Q: What does r2SCAN+rVV10 give for trigonal Y7CaSi8Te24 in P312, no. 149?
A: The bulk modulus B0 is 24 GPa.

Task: estimate the r²SCAN result for ZrAuIn in F-43m.
Answer: calculated density 9.90 g cm⁻³, energy relative to competing phases -73 meV atom⁻¹ and E_coh 4.44 eV/atom

Task: estimate the r2SCAN+rVV10 result for monoclinic Ta2Pb2Sr7N6 in C2, no. 5.
Answer: V/N 23.5 A^3/atom

Task: estimate the r2SCAN+rVV10 result for tetragonal Be3HgTe4 in P-4m2, no. 115.
Answer: bulk modulus B0 56 GPa

Q: What does HSE06 give for scheelite-type PbWO4 in I41/a?
A: The theoretical direct gap Eg^dir is 4.55 eV and the theoretical band gap in the presence of spin-orbit coupling is 4.17 eV.
In experiments on PbWO4 (I41/a), the band gap is 3.9 eV (scheelite).

Q: What does r2SCANh give for trigonal Sc4Y7SbN12 in P3m1, no. 156?
A: The net spin moment is 0.00 μB per atom.

Q: What does r²SCAN give for tetragonal BeBaO2 in I-42d, no. 122?
A: The calculated density is 5.87 g cm⁻³, the energy relative to competing phases is 202 meV atom⁻¹ and the E_coh is 5.59 eV/atom.

Task: estimate the HSE06 result for rhombohedral Zn20Mg3PbO24 in R3, no. 146.
Answer: theoretical band gap in the presence of spin-orbit coupling 2.07 eV, calculated density 5.58 g cm⁻³ and energy relative to competing phases 39 meV atom⁻¹

Task: estimate the the study of a defect (r2SCAN, against HSE06's band edges) result for hydrogen at an interstitial site in tetragonal InHg2AgTe4 in I-42m, no. 121.
Answer: ΔEf of the defect at midgap under optimal growth conditions for its formation 1.23 eV

Q: What does r2SCANh give for AuZn7Al7SnP8S8 in R3m?
A: The formation enthalpy is -0.80 eV/atom.

Task: estimate the r²SCAN result for rhombohedral Al7PbTl3O13 in R3c, no. 161.
Answer: rigidity modulus 23 GPa and modulus of elasticity in tension 57 GPa

Q: What does r2SCAN+U give for the (0001) surface plane of trigonal MnHgTeO6 in P312, no. 149 (on: cation)?
A: The energy of adsorption of H2O at a metal or metalloid ion site is -1.12 eV, the energy of adsorption of NH3 at a metal or metalloid ion site is -1.64 eV and the E_ads(H2O) − E_ads(NH3) on a metal or metalloid ion is 0.52 eV.